DFT results

With DFT-LDA, we obtain for the (110) facet of MgZnO₂ (magnesium zinc oxide) (space group P4/mmm) (17.0 Å film) an electron affinity χ of 3.5 eV. With HSE06@PBE, we obtain for the (0001) facet of α-quartz silica (space group P3₂21) (5.5 Å film) an electron affinity χ of 4.2 eV. Experimentally, SiO2 (phase not stated) has an electron affinity of 0.9 eV. Calculations on the (111) surface of diamond-cubic Ge (space group Fd-3m) (13.1 Å film, hydrogen-capped) with GGA-PBEsol yield an electron affinity χ of 4.1 eV. Calculations on a (001) film of KCl (potassium chloride) (about 12 Å thick, with Tl for the outermost K) with GGA-PBEsol yield an electron affinity χ of 2.3 eV. Calculations on the (110) surface of chalcopyrite CuInSe2 (space group I-42d) (6.1 Å film) with GGA-PBEsol yield an electron affinity χ of 4.5 eV. In experiments on CuInSe2 (chalcopyrite, I-42d), the electron affinity is 4.58 eV (300 K). With HSEsol, we obtain for a sheet of W₂S₃Se (space group P2₁/m) (1 layer) (remark: doubtful) an electron affinity χ of 3.3 eV. With GGA-PBEsol, we obtain for the (110) facet of Ta₂O₅ (tantala) (space group Cmmm) (3.7 Å film) an electron affinity χ of 4.0 eV. When Ta2O5 (phase not stated) is measured, the electron affinity is 3.3 eV. With WC, we obtain for the (0001) facet of SrCd₂P₂ (strontium cadmium phosphide) (space group P-3m1) (14.6 Å film) an electron affinity χ of 3.7 eV.